DFT results

Compound; Space group; System; experiment; Functional; Remark; Result
CaLaCu2As2; P-3m1, #164; -; -; SevenNet-0 (machine-learned potential); -; "isotropic shear modulus μ (Hill approximation) 24.55 GPa; isotropic Young's modulus in the Voigt–Reuss–Hill (VRH) scheme 66.00 GPa; c11 127.5 GPa; c12 72.84 GPa; c13 47.52 GPa; c33 78.38 GPa"
VAl; Cmcm, #63; -; -; r²SCAN; -; "mass density 4.557 g/cm3; mean nearest-neighbour distance 2.550 Å; a-axis lattice constant 2.667 Å; lattice parameter b 10.12 Å; unit-cell edge length c 4.209 Å; minimum distance from V to any other atom 2.553 Å"
Pb2HgSTe2; Imm2; -; -; MACE-MPA-0 (machine-learned potential); -; min. optical phonon freq. at Γ (imag. as negative) -46.86 cm^-1
IrRhAl4; C2/m, #12; -; -; r2SCAN+SOC; -; near-Fermi-level density of states (DOS, window half-width ≈ 0.2 eV) 0.194 states/eV per atom
Mo2AlC MAX phase; P6_3/mmc, #194; -; -; r2SCAN+SOC; -; volume 13.2 Å³ per atom
Gd3CuO6; P-1; -; -; GGA-PBEsol; -; magnetization M 2.10 μB/atom
Ir3Ru; P4/mmm, #123; -; -; DFT-LDA; -; "near-Fermi-level density of states (DOS, window half-width ≈ 0.2 eV) 0.884 states/eV per atom; average Fermi velocity 6.513 10⁵ m/s"
Ir2P2TeS; P21; -; -; PET-OMat-S (machine-learned potential); -; formation energy per atom -0.55 eV per atom
Mg4Cu4SnSb3; P-43m, #215; -; -; PET-OMAD-S (machine-learned potential); -; formation energy per atom -0.27 eV per atom
TiW5; P-3m1, #164; -; -; SG4; -; near-Fermi-level density of states (DOS, window half-width ≈ 0.2 eV) 0.494 states/eV per atom
CIN; R3m, #160; at 3 GPa; CIN (hexagonal, R3m) at ambient pressure: a = 6.87, c = 6.02 Å; HSE06+D3; -; "a-axis lattice constant 6.249 Å; unit-cell edge length c 5.752 Å; mass density 3.917 g/cm3; mean nearest-neighbour distance 1.436 Å; shortest center-to-vertex distance in the C coordination polyhedron 1.156 Å; distance from C to its farthest first-shell neighbor 1.156 Å"
ScAl2CNO; R-3m, #166; -3% uniaxial strain along [11-20]; -; r²SCAN; -; min. optical phonon freq. at Γ (imag. as negative) 112.9 cm^-1
YLuO4; C2/m, #12; -; -; GGA-PBEsol; -; "speed of sound (shear waves, polycrystal) 3.010 km s⁻¹; Debye temperature (elastic) 434.7 K"
half-Heusler VFeSb; -; -2.4% biaxial strain in the (001) plane; -; GGA-PBEsol; -; "mass density 8.345 g/cm3; mean nearest-neighbour distance 2.454 Å; shortest center-to-vertex distance in the V coordination polyhedron 2.454 Å; distance from V to its farthest first-shell neighbor 2.454 Å; out-of-plane strain ε_⊥ for the (001) orientation 1.903 %"
TaRhNiAu; I-4m2, #119; -; -; MACE-MPA-0 (machine-learned potential); -; incompressibility 252 GPa
NbWTiC3; Amm2, #38; -; -; GGA-PBEsol; -; min. optical phonon freq. at Γ (imag. as negative) 108.3 cm^-1
RhNiHg2; P4/mmm, #123; -; -; vdW-DF3-opt2; -; min. optical phonon freq. at Γ (imag. as negative) 42.09 cm^-1
CuCN; P6mm; -; -; HSE06+D3; -; min. optical phonon freq. at Γ (imag. as negative) 199.0 cm^-1
BeZn3S3Se; R3m, #160; -; -; r²SCAN; doubtful; "mean phonon thermal conductivity κ_ph at a temperature of 300 K 16.13 W/(m K); lattice contribution to the thermal conductivity normal to the c axis at 300 K 15.77 W/(m K); mean phonon thermal conductivity κ_ph at 300 K, excluding phonon-isotope scattering 17.07 W/(m K)"
LaZrCo2Ge2; P-3m1, #164; -; -; GGA-PBEsol; -; volume 17.8 Å³ per atom
Bi-I; -; -0.8% biaxial strain in the (11-20) plane; -; HSE12; -; near-Fermi-level density of states (DOS, window half-width ≈ 0.2 eV) 0.037 states/eV per atom
Co4HfNbSi4; Cmmm, #65; +1.6% uniaxial strain along [100]; -; GGA-PBEsol; -; "near-Fermi-level density of states (DOS, window half-width ≈ 0.2 eV) 0.504 states/eV per atom; E_strain 3.337 meV/atom; σ_uniaxial (tensile > 0) 5.035 GPa"
V2W; Fmmm; -; -; PBEsol+DMFT; -; "largest local d moment surviving at long times in the paramagnet 0.200 Bohr magnetons; largest equal-time local magnetic moment of any d shell 1.848 Bohr magnetons; quasiparticle mass enhancement factor m*/m_b 1.215"
TiMo7; Cmmm, #65; -; -; EAM (force field); -; min. optical phonon freq. at Γ (imag. as negative) 153.7 cm^-1
Pt2CdAl; P4/mmm, #123; on the lattice of Pt2CdZn; -; r²SCAN; -; "phonon-limited in-plane resistivity ρ_ab at 300 K 6.292 uOhm cm; ρ_c (phonon-limited, 300 K) 4.921 uOhm cm; dimensionless electron–phonon coupling λ_el-ph 0.243; electronic MFP λ_e (T = 300 K) 27.79 nm"
LuYBi2; C2/m; -; -; GGA-PBEsol; -; "near-Fermi-level density of states (DOS, window half-width ≈ 0.4 eV) 0.170 states/eV per atom; maximum phonon frequency at Γ (simulation cell) 157.7 cm^-1"
Ga2BN2P; Imm2, #44; +2% uniaxial strain along [001], other dimensions held; -; GLLB-SC; -; theoretical minimum direct band gap 1.894 eV
SmLa2O4Br; P4/mmm, #123; -; -; PBEsol+SOC; -; magnetization M 0.62 μB/atom
TaWV2S8; Pmm2, #25; -; -; r2SCAN+D3(BJ); -; magnetization M 0.22 μB/atom
KVF2Cl2; P4/mmm, #123; -; -; GGA-PBEsol; -; volume 19.8 Å³ per atom
La2CuZnAl6; P4mm, #99; -; -; PET-OMat-S (machine-learned potential); -; volume 20.1 Å³ per atom
Pd2PtAl3; P4/mmm, #123; -; -; SOGGA; -; near-Fermi-level density of states (DOS, window half-width ≈ 0.2 eV) 0.324 states/eV per atom